Simulation summary

Ba3Au (Immm) / PBEsol / volumetric mass density 5.01 g/cm^3 / N(E_F) 0.97 per eV per atom
AgCl₂K (R3̄m) / r2SCAN / volumetric mass density 3.55 g/cm^3 / energy relative to competing phases 26 meV atom⁻¹ / E_coh 2.99 eV/atom
ClNTa (P2₁/m) / r²SCAN+rVV10 / volumetric mass density 7.42 g/cm^3 / E_coh 6.25 eV/atom / N(E_F) 0.101 per eV per atom
Ba₂CdZn (Fm3̄m) / r²SCAN+rVV10 / volumetric mass density 5.35 g/cm^3 / E_coh 2.10 eV/atom / N(E_F) 0.69 per eV per atom